Cr2CoIr (I4/mmm, #139) by r2SCAN -> DOS at E_F with SOC 1.04 per eV per atom, SOC-corrected cohesive energy 4.52 eV/atom